Relaxed structures from a DFT study of F on C's site at the C core of the basal 90° Shockley partial in SiC (P63mc)

They can include metastable forms and reference structures, such as a clean host or a free molecule. Learned potentials proposed many of the starting structures, and made any amorphous part.

The defect in the dipole's cell (C447FSi448, charge +1), relaxed in r2SCAN:
896
Lattice="19.5304 -20.1947 -1.4829 17.7455 20.1947 1.5496 0 0 12.3107" pbc="T T T"
C 6.994 -2.973 -0.11
Si 5.297 -2.288 -0.126
C 19.099 -17.972 -0.041
Si 20.893 -17.348 -0.045
C 20.983 -15.455 -0.013
C 15.687 -15.424 -0.018
Si 17.459 -14.801 -0.012
Si 22.772 -14.83 -0.003
C 17.498 -12.908 0.012
C 22.816 -12.927 0.027
Si 15.734 -12.274 0.012
Si 21.039 -12.288 0.022
C 10.428 -10.411 0.02
C 15.735 -10.395 0.031
C 21.052 -10.395 0.041
Si 13.961 -9.776 0.03
Si 19.271 -9.761 0.04
C 8.646 -7.946 -0.001
C 13.939 -7.896 0.048
Si 10.417 -7.348 0.034
C 31.808 -5.317 0.027
Si 6.927 -4.851 -0.045
Si 28.176 -4.577 0.037
C 33.729 -2.812 -0.012
C 28.166 -2.604 0.001
Si 31.96 -2.15 -0.025
Si 26.39 -12.315 0.054
C 26.399 -10.402 0.058
Si 24.618 -9.751 0.053
C 19.249 -7.865 0.06
C 24.614 -7.835 0.067
C 29.971 -7.825 0.055
Si 15.695 -7.257 0.058
Si 21.021 -7.233 0.067
Si 26.397 -7.18 0.069
C 10.405 -5.495 0.057
C 15.642 -5.373 0.084
C 20.967 -5.342 0.089
C 26.381 -5.26 0.083
Si 12.132 -4.81 0.081
Si 17.391 -4.728 0.091
Si 22.736 -4.695 0.097
C 12.072 -2.919 0.13
C 17.276 -2.834 0.116
C 22.62 -2.802 0.126
Si 10.308 -2.38 0.144
Si 15.482 -2.218 0.125
Si 20.793 -2.189 0.121
Si 26.223 -2.077 0.133
C 20.577 -0.305 0.14
Si 18.773 0.322 0.131
C 15.257 -0.33 0.155
Si 13.434 0.281 0.199
Si 24.047 0.368 0.196
C 25.84 -0.222 0.301
C 9.867 -0.523 0.432
F 8.198 2.508 0.477
C 8.263 -0.443 0.987
C 29.616 -0.195 1.302
Si 4.749 0.268 1.341
C 4.422 -2.887 1.436
Si 7.861 -2.346 1.402
Si 2.7 -2.222 1.438
C 2.921 -0.319 1.398
Si 31.405 0.386 1.422
C 4.984 2.183 1.399
Si 18.238 -17.333 1.499
C 23.66 -15.471 1.534
C 18.326 -15.442 1.523
Si 14.83 -14.775 1.525
Si 20.106 -14.813 1.529
C 14.856 -12.892 1.547
Si 13.09 -12.269 1.548
Si 7.765 -7.345 1.53
C 7.774 -5.486 1.508
C 30.993 -2.76 1.528
Si 34.661 -2.186 1.52
Si 29.203 -2.051 1.5
C 34.872 -0.292 1.483
Si 36.672 0.331 1.493
C 31.583 2.275 1.495
Si 33.355 2.882 1.507
Si 28.165 3.022 1.524
C 6.833 4.713 1.533
C 28.178 4.87 1.539
Si 29.947 5.453 1.536
C 15.797 12.311 1.53
C 21.097 12.282 1.529
Si 17.581 12.93 1.525
Si 22.869 12.885 1.528
Si 12.24 12.977 1.531
C 17.637 14.822 1.5
C 22.902 14.763 1.5
Si 19.426 15.444 1.493
Si 14.094 15.485 1.5
C 19.541 17.342 1.459
Si 17.798 17.99 1.462
C 20.151 -12.915 1.555
C 25.488 -12.933 1.593
Si 18.38 -12.283 1.555
Si 23.707 -12.29 1.574
C 13.086 -10.402 1.565
C 18.388 -10.394 1.575
C 23.724 -10.39 1.588
Si 11.312 -9.801 1.562
Si 16.612 -9.764 1.574
Si 21.939 -9.755 1.585
Si 27.291 -9.747 1.602
C 11.299 -7.937 1.571
C 16.587 -7.874 1.594
C 21.926 -7.853 1.603
C 27.294 -7.822 1.605
Si 13.052 -7.293 1.588
Si 18.351 -7.243 1.602
Si 23.705 -7.212 1.609
Si 29.077 -7.17 1.593
C 13.015 -5.417 1.614
C 18.294 -5.355 1.625
C 23.664 -5.314 1.629
C 29.089 -5.238 1.578
Si 9.53 -4.893 1.59
Si 14.751 -4.75 1.627
Si 20.053 -4.715 1.632
Si 30.92 -4.66 1.563
Si 25.443 -4.648 1.633
C 21.252 2.228 1.648
C 26.43 2.389 1.637
Si 17.713 2.839 1.645
Si 22.99 2.876 1.646
C 12.271 4.691 1.623
C 17.624 4.728 1.616
C 22.924 4.761 1.61
Si 8.662 5.322 1.595
Si 14.051 5.347 1.617
Si 19.388 5.366 1.609
Si 24.666 5.432 1.595
C 8.645 7.23 1.571
C 14.005 7.25 1.586
C 19.344 7.258 1.584
C 24.645 7.302 1.575
C 29.954 7.323 1.556
Si 12.221 7.884 1.583
Si 17.566 7.882 1.581
Si 22.872 7.895 1.577
Si 28.18 7.924 1.56
C 12.212 9.788 1.559
C 17.552 9.772 1.558
C 22.857 9.767 1.559
Si 10.432 10.442 1.55
Si 15.779 10.41 1.554
Si 21.089 10.395 1.553
Si 26.397 10.383 1.561
C 9.531 -3.045 1.65
C 14.649 -2.856 1.661
C 19.934 -2.822 1.657
C 25.349 -2.749 1.669
Si 12.867 -2.258 1.678
Si 18.127 -2.202 1.657
Si 23.486 -2.159 1.67
C 17.922 -0.316 1.672
C 23.219 -0.281 1.722
Si 16.113 0.31 1.685
Si 21.42 0.337 1.684
C 10.603 2.116 1.717
C 15.949 2.204 1.658
Si 12.383 2.79 1.692
Si 6.718 2.89 1.674
C 12.578 -0.372 1.763
Si 10.72 0.192 1.881
Si 26.621 0.544 1.882
Si 7.47 0.219 2.71
Si 28.829 0.549 2.805
C 5.607 -0.357 2.856
Si 2.064 0.315 2.947
C 19.101 -17.971 3.033
Si 20.896 -17.346 3.034
Si 6.929 -4.845 3.028
C 7.002 -2.965 2.966
Si 5.319 -2.259 2.959
C 32.231 -0.263 2.974
Si 34.028 0.349 3.017
C 7.69 2.117 3.019
C 2.247 2.21 2.967
C 34.201 2.239 3.043
C 29.006 2.395 3.041
Si 4.051 2.832 2.983
Si 30.764 2.945 3.041
C 14.971 14.841 3.043
C 20.281 14.803 3.037
Si 22.06 15.413 3.032
Si 16.772 15.464 3.035
C 16.887 17.362 3.008
C 20.982 -15.454 3.064
C 15.687 -15.424 3.059
Si 17.459 -14.801 3.065
Si 22.77 -14.826 3.08
C 17.498 -12.908 3.089
C 22.814 -12.924 3.106
Si 15.734 -12.274 3.09
Si 21.038 -12.287 3.1
Si 26.391 -12.307 3.142
C 10.428 -10.411 3.097
C 15.735 -10.395 3.109
C 21.051 -10.393 3.119
C 26.399 -10.397 3.139
Si 13.961 -9.776 3.108
Si 19.27 -9.76 3.119
Si 24.617 -9.748 3.133
C 8.646 -7.945 3.075
C 13.939 -7.896 3.125
C 19.249 -7.865 3.138
C 24.614 -7.834 3.146
C 29.971 -7.825 3.134
Si 10.416 -7.346 3.106
Si 15.695 -7.257 3.136
Si 21.021 -7.232 3.145
Si 26.397 -7.18 3.149
C 10.404 -5.49 3.126
C 31.808 -5.316 3.105
Si 28.176 -4.577 3.115
C 33.729 -2.812 3.065
C 28.165 -2.604 3.079
Si 31.96 -2.15 3.052
C 9.544 4.638 3.142
C 25.547 4.833 3.135
C 30.811 4.818 3.069
Si 5.92 5.366 3.075
Si 22.036 5.382 3.145
Si 27.301 5.468 3.089
C 11.319 7.229 3.119
C 16.679 7.255 3.124
C 21.999 7.268 3.12
C 27.296 7.329 3.097
Si 9.539 7.877 3.111
Si 14.896 7.88 3.122
Si 20.224 7.884 3.119
Si 25.521 7.914 3.11
C 9.539 9.792 3.092
C 14.885 9.777 3.098
C 20.208 9.767 3.097
C 25.511 9.776 3.101
Si 13.109 10.424 3.094
Si 18.44 10.403 3.092
Si 23.738 10.387 3.094
C 13.125 12.332 3.073
C 18.455 12.298 3.068
C 23.738 12.262 3.072
Si 14.918 12.946 3.066
Si 20.231 12.914 3.063
C 15.642 -5.373 3.161
C 20.967 -5.341 3.167
C 26.381 -5.26 3.161
Si 12.135 -4.813 3.156
Si 17.391 -4.728 3.168
Si 22.736 -4.695 3.175
C 12.077 -2.926 3.204
C 17.277 -2.835 3.194
C 22.62 -2.802 3.204
Si 10.315 -2.393 3.221
Si 15.483 -2.219 3.202
Si 20.793 -2.189 3.199
Si 26.223 -2.077 3.21
C 15.258 -0.332 3.232
C 20.577 -0.305 3.218
Si 18.774 0.322 3.21
C 13.282 2.175 3.23
C 18.611 2.215 3.188
C 23.868 2.259 3.191
Si 9.578 2.714 3.186
Si 15.049 2.823 3.201
Si 20.363 2.851 3.182
Si 25.57 2.971 3.174
C 14.953 4.715 3.16
C 20.281 4.737 3.153
Si 11.345 5.312 3.151
Si 16.725 5.358 3.152
Si 13.437 0.279 3.28
Si 24.047 0.368 3.274
C 25.84 -0.222 3.379
C 9.894 -0.552 3.511
C 8.304 -0.549 4.133
C 29.615 -0.195 4.379
Si 4.747 0.287 4.43
C 4.428 -2.877 4.51
Si 7.882 -2.387 4.495
Si 2.703 -2.219 4.517
C 2.922 -0.32 4.476
Si 31.404 0.387 4.499
C 4.934 2.183 4.504
C 19.545 17.348 4.536
Si 17.801 17.993 4.539
C 18 19.89 4.512
Si 18.235 -17.333 4.574
C 23.655 -15.476 4.612
C 18.326 -15.442 4.6
Si 14.83 -14.775 4.602
Si 20.106 -14.812 4.607
C 14.856 -12.892 4.625
C 20.151 -12.915 4.634
Si 13.09 -12.269 4.626
Si 18.381 -12.283 4.633
C 13.086 -10.401 4.642
Si 11.311 -9.801 4.638
C 11.298 -7.936 4.646
Si 7.765 -7.347 4.606
C 7.776 -5.487 4.583
Si 30.919 -4.66 4.641
C 30.993 -2.76 4.605
Si 34.661 -2.186 4.597
Si 29.203 -2.051 4.577
C 34.873 -0.292 4.56
Si 36.674 0.331 4.569
C 31.582 2.275 4.572
Si 6.768 2.776 4.564
Si 33.354 2.883 4.583
Si 28.165 3.022 4.602
C 6.821 4.682 4.595
C 28.179 4.87 4.617
Si 29.947 5.453 4.614
C 8.639 7.223 4.646
C 29.954 7.323 4.634
Si 28.18 7.924 4.637
C 12.209 9.781 4.635
C 17.552 9.772 4.636
C 22.857 9.767 4.636
Si 10.431 10.442 4.63
Si 15.779 10.41 4.632
Si 21.09 10.396 4.631
Si 26.397 10.384 4.638
C 15.798 12.311 4.608
C 21.098 12.283 4.607
Si 17.582 12.931 4.603
Si 22.87 12.886 4.606
Si 12.24 12.977 4.609
C 17.639 14.824 4.578
C 22.905 14.764 4.579
Si 19.428 15.448 4.57
Si 14.093 15.486 4.578
C 25.489 -12.949 4.67
Si 23.711 -12.297 4.653
C 18.388 -10.395 4.653
C 23.725 -10.394 4.666
Si 16.612 -9.764 4.652
Si 21.941 -9.757 4.664
Si 27.291 -9.751 4.683
C 16.586 -7.874 4.672
C 21.927 -7.854 4.681
C 27.294 -7.824 4.685
Si 13.052 -7.294 4.665
Si 18.351 -7.243 4.68
Si 23.705 -7.213 4.688
Si 29.077 -7.172 4.672
C 13.015 -5.419 4.691
C 18.293 -5.356 4.703
C 23.664 -5.314 4.708
C 29.089 -5.238 4.656
Si 9.538 -4.908 4.669
Si 14.75 -4.751 4.704
Si 20.053 -4.716 4.71
Si 25.443 -4.648 4.711
C 9.552 -3.073 4.731
C 14.649 -2.857 4.738
C 19.934 -2.823 4.735
C 25.349 -2.749 4.747
Si 18.127 -2.203 4.735
Si 23.486 -2.159 4.748
C 17.922 -0.317 4.75
C 15.953 2.203 4.741
C 21.252 2.228 4.726
C 26.43 2.389 4.715
Si 12.323 2.775 4.745
Si 17.714 2.838 4.726
Si 22.99 2.876 4.724
C 12.249 4.676 4.696
C 17.624 4.727 4.695
C 22.925 4.761 4.688
Si 8.632 5.297 4.663
Si 14.035 5.337 4.691
Si 19.388 5.366 4.688
Si 24.666 5.432 4.672
C 13.998 7.243 4.662
C 19.344 7.258 4.662
C 24.645 7.302 4.653
Si 12.212 7.871 4.658
Si 17.565 7.882 4.659
Si 22.872 7.895 4.655
Si 12.866 -2.259 4.755
C 12.576 -0.373 4.841
C 23.219 -0.281 4.799
Si 16.113 0.309 4.764
Si 21.42 0.337 4.761
C 10.522 2.091 4.751
Si 10.708 0.187 4.963
Si 26.621 0.544 4.96
Si 7.484 0.201 5.795
C 5.612 -0.364 5.935
Si 28.829 0.549 5.883
C 7.003 -2.982 6.047
Si 5.324 -2.261 6.035
Si 2.059 0.316 6.024
C 2.231 2.209 6.05
C 19.088 -17.972 6.109
Si 20.878 -17.348 6.106
C 20.981 -15.455 6.142
C 15.687 -15.424 6.137
Si 17.459 -14.802 6.143
Si 6.928 -4.856 6.108
C 33.728 -2.812 6.142
Si 31.96 -2.15 6.129
C 32.23 -0.263 6.051
Si 34.026 0.349 6.092
C 7.686 2.098 6.053
C 34.199 2.239 6.118
C 29.007 2.395 6.118
Si 4.04 2.823 6.051
Si 30.764 2.945 6.119
C 30.811 4.818 6.147
Si 5.926 5.334 6.136
C 18.456 12.299 6.145
C 23.738 12.26 6.15
Si 14.918 12.946 6.143
Si 20.232 12.916 6.141
C 14.97 14.841 6.12
C 20.284 14.806 6.114
Si 22.063 15.418 6.108
Si 16.772 15.464 6.113
C 16.887 17.362 6.084
Si 22.774 -14.832 6.156
C 17.498 -12.909 6.167
C 22.816 -12.929 6.185
Si 15.734 -12.275 6.167
Si 21.041 -12.29 6.179
Si 26.39 -12.33 6.221
C 10.429 -10.411 6.175
C 15.735 -10.395 6.187
C 21.052 -10.396 6.197
C 26.398 -10.41 6.219
Si 13.961 -9.776 6.185
Si 19.271 -9.762 6.197
Si 24.619 -9.755 6.211
C 8.646 -7.948 6.152
C 13.939 -7.897 6.203
C 19.249 -7.865 6.216
C 24.615 -7.838 6.224
C 29.971 -7.828 6.212
Si 10.417 -7.352 6.186
Si 15.694 -7.258 6.214
Si 21.021 -7.234 6.223
Si 26.397 -7.181 6.227
C 10.408 -5.5 6.207
C 15.642 -5.373 6.239
C 20.967 -5.342 6.245
C 26.381 -5.261 6.239
C 31.807 -5.317 6.182
Si 12.137 -4.817 6.235
Si 17.391 -4.728 6.246
Si 28.176 -4.577 6.193
C 28.165 -2.604 6.157
Si 9.548 2.694 6.239
C 9.532 4.625 6.213
C 14.943 4.711 6.235
C 20.282 4.737 6.231
C 25.547 4.832 6.212
Si 11.328 5.301 6.224
Si 16.719 5.355 6.227
Si 22.036 5.382 6.223
Si 27.301 5.468 6.166
C 11.314 7.221 6.197
C 16.676 7.253 6.201
C 21.999 7.268 6.198
C 27.296 7.329 6.175
Si 9.535 7.867 6.186
Si 14.891 7.876 6.198
Si 20.224 7.883 6.196
Si 25.521 7.914 6.187
C 9.538 9.786 6.17
C 14.884 9.774 6.174
C 20.209 9.767 6.174
C 25.512 9.776 6.178
Si 13.107 10.419 6.17
Si 18.44 10.404 6.169
Si 23.739 10.386 6.172
C 13.125 12.329 6.15
Si 22.736 -4.696 6.253
C 12.082 -2.93 6.284
C 17.276 -2.835 6.271
C 22.62 -2.802 6.282
Si 10.32 -2.405 6.302
Si 15.482 -2.219 6.28
Si 20.793 -2.189 6.277
Si 26.223 -2.077 6.288
C 15.255 -0.332 6.31
C 20.577 -0.305 6.296
Si 18.773 0.322 6.288
C 13.252 2.172 6.292
C 18.612 2.214 6.267
C 23.868 2.259 6.269
Si 15.03 2.82 6.271
Si 20.364 2.851 6.261
Si 25.571 2.97 6.252
Si 13.431 0.279 6.356
Si 24.047 0.368 6.352
C 25.84 -0.222 6.456
C 9.896 -0.57 6.594
C 8.309 -0.574 7.211
C 29.616 -0.196 7.457
Si 4.742 0.282 7.502
C 4.425 -2.883 7.584
Si 7.883 -2.405 7.573
Si 2.7 -2.222 7.592
C 2.917 -0.325 7.552
C 34.868 -0.293 7.636
Si 36.666 0.33 7.643
Si 31.405 0.386 7.577
C 4.925 2.174 7.573
C 31.583 2.275 7.65
Si 6.766 2.757 7.59
Si 19.427 15.448 7.647
C 19.544 17.346 7.612
Si 17.8 17.992 7.616
C 17.996 19.889 7.589
Si 18.236 -17.335 7.655
C 23.654 -15.491 7.692
C 18.326 -15.443 7.679
Si 14.831 -14.776 7.68
Si 20.106 -14.815 7.685
C 14.856 -12.893 7.703
C 20.15 -12.917 7.712
Si 13.09 -12.269 7.704
Si 18.381 -12.284 7.71
Si 23.718 -12.314 7.733
C 13.087 -10.402 7.72
C 18.388 -10.395 7.73
C 23.729 -10.405 7.744
Si 11.312 -9.803 7.717
Si 16.612 -9.764 7.73
Si 21.944 -9.762 7.741
C 11.299 -7.939 7.726
C 16.586 -7.874 7.75
Si 7.765 -7.351 7.684
Si 13.052 -7.295 7.744
Si 29.077 -7.172 7.749
C 7.776 -5.494 7.663
C 29.089 -5.239 7.734
Si 9.539 -4.916 7.749
Si 30.919 -4.66 7.718
C 30.993 -2.76 7.683
Si 34.659 -2.187 7.673
Si 29.203 -2.052 7.655
Si 33.355 2.882 7.661
Si 28.165 3.022 7.679
C 6.823 4.659 7.667
C 28.179 4.87 7.694
Si 8.628 5.283 7.733
Si 29.947 5.453 7.691
C 8.64 7.211 7.723
C 13.996 7.241 7.74
C 19.343 7.257 7.738
C 24.645 7.302 7.73
C 29.954 7.323 7.711
Si 12.21 7.867 7.733
Si 17.565 7.881 7.735
Si 22.872 7.894 7.732
Si 28.18 7.924 7.715
C 12.208 9.778 7.712
C 17.552 9.771 7.712
C 22.857 9.766 7.714
Si 10.43 10.437 7.708
Si 15.779 10.409 7.708
Si 21.09 10.395 7.708
Si 26.397 10.383 7.715
C 15.798 12.31 7.685
C 21.098 12.282 7.684
Si 17.582 12.931 7.68
Si 22.869 12.884 7.683
Si 12.239 12.976 7.686
C 17.638 14.823 7.655
C 22.903 14.761 7.655
Si 14.093 15.485 7.655
C 25.497 -12.988 7.758
Si 27.291 -9.754 7.758
C 21.929 -7.858 7.759
C 27.295 -7.826 7.762
Si 18.351 -7.244 7.758
Si 23.706 -7.215 7.765
C 13.016 -5.42 7.771
C 18.293 -5.356 7.781
C 23.664 -5.315 7.785
Si 14.751 -4.751 7.783
Si 20.052 -4.716 7.788
Si 25.443 -4.649 7.788
C 9.554 -3.082 7.813
C 14.65 -2.857 7.816
C 19.933 -2.823 7.812
C 25.349 -2.749 7.824
Si 12.868 -2.26 7.834
Si 18.125 -2.202 7.812
Si 23.486 -2.159 7.825
C 17.92 -0.316 7.828
Si 16.109 0.309 7.841
Si 21.42 0.337 7.839
C 10.511 2.085 7.828
C 15.943 2.202 7.814
C 21.253 2.228 7.804
C 26.43 2.389 7.793
Si 12.308 2.773 7.815
Si 17.709 2.837 7.8
Si 22.991 2.876 7.801
C 12.243 4.674 7.772
C 17.622 4.726 7.77
C 22.925 4.761 7.766
Si 14.03 5.335 7.766
Si 19.387 5.365 7.764
Si 24.667 5.432 7.75
C 12.576 -0.375 7.92
C 23.219 -0.281 7.877
Si 10.707 0.183 8.04
Si 26.622 0.544 8.038
Si 7.488 0.171 8.834
C 5.603 -0.376 9.011
Si 28.829 0.549 8.961
C 6.996 -2.993 9.123
Si 5.318 -2.272 9.109
C 32.23 -0.263 9.129
Si 2.04 0.311 9.092
C 7.682 2.063 9.081
C 2.206 2.203 9.116
Si 4.008 2.812 9.104
C 19.095 -17.974 9.193
Si 20.889 -17.352 9.188
C 20.981 -15.458 9.221
C 15.687 -15.424 9.215
Si 17.459 -14.802 9.221
Si 22.771 -14.836 9.23
C 17.498 -12.909 9.245
Si 15.734 -12.275 9.245
C 8.646 -7.948 9.231
Si 6.925 -4.863 9.185
C 33.728 -2.812 9.22
C 28.165 -2.604 9.234
Si 31.96 -2.15 9.207
Si 34.026 0.348 9.172
C 34.199 2.238 9.199
C 29.007 2.395 9.196
Si 30.765 2.944 9.197
C 30.811 4.818 9.225
Si 5.941 5.269 9.226
Si 27.301 5.468 9.244
C 9.537 9.78 9.248
Si 13.109 10.422 9.245
Si 18.44 10.403 9.246
Si 23.738 10.385 9.249
C 13.125 12.33 9.226
C 18.455 12.298 9.222
C 23.738 12.258 9.227
Si 14.918 12.946 9.22
Si 20.231 12.914 9.218
C 14.97 14.841 9.197
C 20.282 14.803 9.19
Si 22.062 15.414 9.184
Si 16.77 15.463 9.189
C 16.884 17.36 9.159
C 22.814 -12.934 9.262
Si 21.04 -12.291 9.255
Si 26.393 -12.33 9.292
C 10.428 -10.411 9.253
C 15.735 -10.395 9.264
C 21.053 -10.397 9.275
C 26.401 -10.411 9.293
Si 13.961 -9.776 9.264
Si 19.271 -9.762 9.274
Si 24.621 -9.757 9.287
C 13.938 -7.896 9.281
C 19.25 -7.866 9.293
C 24.615 -7.839 9.301
C 29.971 -7.827 9.288
Si 10.418 -7.353 9.265
Si 15.694 -7.257 9.292
Si 21.022 -7.235 9.3
Si 26.397 -7.181 9.303
C 10.409 -5.502 9.288
C 15.641 -5.373 9.318
C 20.967 -5.343 9.322
C 26.381 -5.261 9.316
C 31.808 -5.317 9.26
Si 12.137 -4.817 9.314
Si 17.391 -4.728 9.324
Si 22.736 -4.696 9.33
Si 28.176 -4.577 9.27
C 17.275 -2.834 9.35
C 18.61 2.215 9.342
C 23.868 2.259 9.346
Si 9.529 2.695 9.309
Si 15.03 2.821 9.347
Si 20.363 2.851 9.337
Si 25.571 2.971 9.33
C 9.532 4.618 9.29
C 14.945 4.712 9.309
C 20.281 4.737 9.307
C 25.547 4.833 9.29
Si 11.33 5.3 9.3
Si 16.721 5.355 9.303
Si 22.035 5.381 9.3
C 11.315 7.22 9.277
C 16.677 7.253 9.278
C 21.999 7.267 9.275
C 27.296 7.329 9.252
Si 9.533 7.857 9.264
Si 14.893 7.877 9.272
Si 20.224 7.883 9.273
Si 25.521 7.914 9.265
C 14.885 9.774 9.25
C 20.208 9.766 9.251
C 25.512 9.775 9.256
C 12.083 -2.93 9.363
C 22.619 -2.802 9.359
Si 10.323 -2.404 9.381
Si 15.481 -2.218 9.358
Si 20.793 -2.189 9.354
Si 26.223 -2.077 9.366
C 15.253 -0.331 9.388
C 20.577 -0.305 9.374
Si 13.428 0.279 9.433
Si 18.773 0.322 9.364
Si 24.047 0.368 9.429
C 13.247 2.174 9.366
C 25.841 -0.222 9.534
C 9.897 -0.564 9.677
C 8.311 -0.595 10.249
C 29.616 -0.196 10.535
Si 7.88 -2.41 10.642
C 2.883 -0.342 10.621
Si 4.683 0.25 10.564
C 4.837 2.135 10.619
Si 6.681 2.517 10.623
Si 18.237 -17.334 10.734
C 7.775 -5.491 10.743
C 4.414 -2.894 10.656
Si 2.687 -2.233 10.666
Si 29.203 -2.051 10.733
C 34.87 -0.293 10.716
Si 36.67 0.329 10.724
Si 31.405 0.386 10.655
C 31.583 2.275 10.728
Si 33.355 2.882 10.74
C 17.636 14.821 10.732
C 22.901 14.755 10.731
Si 19.424 15.444 10.723
Si 14.093 15.485 10.733
C 19.537 17.339 10.685
Si 17.795 17.989 10.691
C 17.985 19.885 10.662
C 23.657 -15.486 10.767
C 18.326 -15.443 10.757
Si 14.83 -14.775 10.758
Si 20.106 -14.814 10.762
C 25.494 -12.972 10.82
C 14.856 -12.892 10.78
C 20.15 -12.917 10.789
Si 13.09 -12.269 10.781
Si 18.38 -12.283 10.788
Si 23.714 -12.306 10.805
C 13.086 -10.402 10.798
C 18.388 -10.395 10.808
C 23.728 -10.4 10.821
Si 11.312 -9.802 10.796
Si 16.612 -9.764 10.807
Si 21.942 -9.76 10.818
Si 27.292 -9.75 10.833
C 11.299 -7.938 10.806
C 16.587 -7.874 10.827
C 21.928 -7.856 10.836
C 27.295 -7.824 10.838
Si 7.764 -7.349 10.763
Si 13.051 -7.294 10.823
Si 18.351 -7.244 10.835
Si 23.706 -7.214 10.842
Si 29.077 -7.171 10.826
C 29.089 -5.238 10.811
Si 9.539 -4.913 10.827
Si 30.92 -4.66 10.796
C 30.993 -2.76 10.761
Si 34.66 -2.187 10.752
Si 28.165 3.021 10.757
C 6.846 4.537 10.791
C 12.256 4.684 10.849
C 17.622 4.727 10.847
C 22.924 4.761 10.843
C 28.179 4.87 10.772
Si 8.639 5.253 10.817
Si 14.043 5.341 10.841
Si 19.387 5.365 10.841
Si 24.666 5.432 10.828
Si 29.947 5.453 10.769
C 8.637 7.194 10.805
C 14.002 7.245 10.816
C 19.344 7.258 10.816
C 24.645 7.302 10.808
C 29.954 7.323 10.789
Si 12.218 7.879 10.805
Si 17.565 7.881 10.812
Si 22.872 7.894 10.81
Si 28.18 7.924 10.793
C 12.211 9.785 10.787
C 17.552 9.771 10.79
C 22.857 9.766 10.792
Si 10.432 10.439 10.782
Si 15.779 10.41 10.785
Si 21.089 10.394 10.786
Si 26.397 10.382 10.794
C 15.797 12.31 10.762
C 21.096 12.28 10.762
Si 17.581 12.929 10.757
Si 22.868 12.88 10.76
Si 12.24 12.976 10.763
C 13.015 -5.418 10.85
C 18.293 -5.356 10.858
C 23.664 -5.315 10.862
Si 14.75 -4.75 10.861
Si 20.053 -4.716 10.865
Si 25.443 -4.648 10.865
C 9.552 -3.08 10.89
C 14.648 -2.855 10.895
C 19.933 -2.822 10.89
C 25.349 -2.749 10.902
Si 12.865 -2.255 10.913
Si 18.126 -2.202 10.89
Si 23.486 -2.159 10.903
C 17.921 -0.316 10.905
Si 16.111 0.31 10.918
Si 21.42 0.337 10.916
C 10.49 2.107 10.929
C 15.946 2.204 10.888
C 21.252 2.228 10.881
C 26.43 2.389 10.871
Si 12.334 2.784 10.893
Si 17.711 2.838 10.876
Si 22.99 2.876 10.879
C 12.571 -0.366 10.999
C 23.219 -0.281 10.954
Si 10.697 0.193 11.131
Si 26.622 0.544 11.115
Si 7.339 0.19 11.786
Si 28.829 0.548 12.039
C 5.54 -0.412 12.071
C 32.231 -0.263 12.207
Si 2.053 0.311 12.179
C 2.235 2.204 12.21
Si 4.04 2.819 12.184
C 16.885 17.36 12.239
Si 34.027 0.348 12.25
C 34.2 2.239 12.277
C 29.007 2.395 12.274
Si 30.764 2.945 12.275
C 30.811 4.818 12.303
Si 5.931 5.301 12.275
Si 27.301 5.468 12.322
C 27.296 7.329 12.33
Si 9.54 7.868 12.336
Si 25.521 7.914 12.343
C 9.539 9.786 12.322
C 14.885 9.776 12.329
C 20.208 9.767 12.329
C 25.511 9.776 12.335
Si 13.109 10.423 12.324
Si 18.439 10.403 12.325
Si 23.738 10.385 12.328
C 13.125 12.331 12.305
C 18.454 12.297 12.3
C 23.737 12.259 12.305
Si 14.918 12.946 12.298
Si 20.229 12.913 12.296
C 14.97 14.841 12.275
C 20.279 14.801 12.268
Si 22.058 15.408 12.259
Si 16.771 15.463 12.268
C 13.262 2.179 12.447
C 18.61 2.215 12.42
C 23.868 2.259 12.424
Si 15.04 2.824 12.424
Si 20.363 2.851 12.415
Si 25.57 2.971 12.407
C 9.606 4.691 12.387
C 14.95 4.716 12.389
C 20.281 4.737 12.385
C 25.547 4.832 12.368
Si 11.384 5.356 12.382
Si 16.724 5.357 12.382
Si 22.036 5.382 12.378
C 11.333 7.251 12.354
C 16.679 7.255 12.356
C 21.999 7.268 12.353
Si 14.896 7.88 12.352
Si 20.224 7.883 12.351
Si 9.855 2.851 12.493
C 17.993 19.887 13.746
